Within DFT-HSE06, WMo3Se2S6 (P3m1) is found to have a calculated energy band gap of 1.2 eV.
LiSr2InB4O10 (P2_1/c, #14) was studied in DFT-HSE06, where its calculated energy band gap equals 5.9 eV.
Within DFT-HSE06, Y2NiTiO6 (R3, #146) is found to have a calculated energy band gap of 4.6 eV.
Within DFT-HSE06, AuTl5Sb2 (R-3m, #166) is found to have a calculated energy band gap of 0.0 eV.
magnesium silicide (Fm-3m, #225) was studied in DFT-HSE06, where its calculated energy band gap equals 0.6 eV. In experiments on it, the band gap is 0.78 eV (antifluorite).
ordered Cs0.5K0.5HgSb (P-3m1, #164) was studied in DFT-HSE06, where its calculated energy band gap equals 0.0 eV.
Cs3Ag(PO4)2 (C2/m, #12) was studied in DFT-HSE06, where its calculated energy band gap equals 1.9 eV.
Within DFT-r2SCAN, Na3CrPu2Se6 (C2/m, #12) is found to have a calculated energy band gap of 0.3 eV.
Within DFT-HSE06, Rb2FePu3O12 (C2/m) is found to have a calculated energy band gap of 2.2 eV.
Within DFT-HSE06, RbSnP (P6_3mc, #186) is found to have a calculated energy band gap of 1.3 eV.
Within DFT-HSE06, Tl3InCr2Se6 (C2/m, #12) is found to have a calculated energy band gap of 0.0 eV.
Within DFT-HSE06, Rb2NaCaBr5 (Cmc2_1, #36) is found to have a calculated energy band gap of 5.4 eV.
Within DFT-r2SCAN, Hf6PdGa2 (P-62m, #189) is found to have a calculated energy band gap of 0.0 eV.
henmilite Ca2Cu[B(OH)4]2(OH)4 (P-1, #2) was studied in DFT-HSE06, where its calculated energy band gap equals 4.1 eV.
CdNiPuO6 (C2/c) was studied in r²SCAN+U, where its calculated energy band gap equals 0.9 eV.
Within DFT-HSE06, La2AuAlTe5 (Cmc2_1, #36) is found to have a calculated energy band gap of 0.9 eV.
Within DFT-HSE06, NaCa2SbBr8 (P2/m, #10) is found to have a calculated energy band gap of 3.2 eV.
Within DFT-r2SCAN, Ta2VPt (P42/mmc) is found to have a calculated energy band gap of 0.0 eV.
SrCa2SbO6 (R-3, #148) was studied in DFT-HSE06, where its calculated energy band gap equals 0.3 eV.
K3Ca2PaS6 (C2/m, #12) was studied in DFT-HSE06, where its calculated energy band gap equals 3.6 eV.
YScNi2Zn (Imm2, #44) was studied in DFT-r2SCAN, where its calculated energy band gap equals 0.0 eV.
Within DFT-HSE06, Rb2Ag2SrBr6 (C2/m, #12) is found to have a calculated energy band gap of 3.8 eV.
Within DFT-r2SCAN, Nb4GeB (P4/mcc, #124) is found to have a calculated energy band gap of 0.0 eV.
C6H6N4O3Pb (P2_1/c, #14) was studied in DFT-HSE06, where its calculated energy band gap equals 3.1 eV.